Calculated properties

titanium trialuminide in I4/mmm, no. 139, Cl diffusing interstitially, at the highest saddle for diffusion within the (001) plane, Cl next to 5 Al and 2 Ti, host Al displaced off the lattice sites by r²SCAN (remark: rough, from a coarse k-mesh) → relaxation volume 24.0 Å³
Si-for-C substitution in the near-interface region of the SiO2/4H-SiC(11-20) stack, 2.0 Å into the 4H-SiC from interface 2, at a site bonded to 4 Si by HSE (remark: one site in one model) → net spin moment (charge state 0) 0.00 μB, length of the Si atom's shortest bond, to C (charge state 0) 1.982 Å, intrinsic atomic orbital (IAO) charge of the Si atom (charge state 0) 0.07 e